Simulation summary

r2SCAN+rVV10 with HSE06 band edges predicts that the N_O defect in I1 O1 Tm1 (P4/nmm) (remark: further charges may be stable; 4f levels left out) has a transition level above valence band (0/-1) of 0.82 eV and a transition level below conduction band (0/-1) of 3.45 eV.
DD-RSH-CAM gives the Hᵢ defect in ordered Sn₀.₅Ge₀.₅O₂ (I4₁md) a transition level above valence band (+1/0) of 4.35 eV and a transition level below conduction band (+1/0) of 0.01 eV.
DD-RSH-CAM gives the V_Se defect in ordered ZnTe₀.₂₅Se₀.₇₅ (P4̄3m) (remark: further charges may be stable) a transition level above valence band (+2/0) of 1.32 eV, a transition level below conduction band (+2/0) of 1.29 eV, a transition level above valence band (0/-2) of 2.14 eV and a transition level below conduction band (0/-2) of 0.47 eV.
r2SCAN+rVV10 with HSE06 band edges gives the Te_Cd defect in ordered Mg₀.₅Cd₀.₅Te (Cm) (2a (0.75, 0, 0.25)) a transition level above valence band (-1/-2) of 1.64 eV and a transition level below conduction band (-1/-2) of 0.75 eV.
r2SCAN with HSE06 band edges gives the N_O defect in Ca1 Ge1 Li2 O4 (I4̄2m) a transition level above valence band (+1/0) of 1.45 eV, a transition level below conduction band (+1/0) of 4.73 eV, a transition level above valence band (0/-1) of 2.83 eV and a transition level below conduction band (0/-1) of 3.35 eV.
DD-RSH-CAM gives the Br_Se defect in Pt1 Se1 Sn1 (Pca2₁) (remark: further charges may be stable) a transition level above valence band (+1/0) of 0.46 eV and a transition level below conduction band (+1/0) of 0.00 eV.
HSE06 predicts that C on O's site next to Ga on Zr's site in monoclinic ZrO2 (P21/c) (remark: the host may rearrange around C_O–Ga_Zr(+5); C_O–Ga_Zr(+5) may not be converged) has a transition level above valence band (+5/+3) of 2.21 eV and a transition level below conduction band (+5/+3) of 2.99 eV.
r2SCAN with HSE06 band edges gives the Mg_Y defect in orthorhombic perovskite YScO₃ a transition level above valence band (0/-1) of 0.88 eV and a transition level below conduction band (0/-1) of 5.45 eV.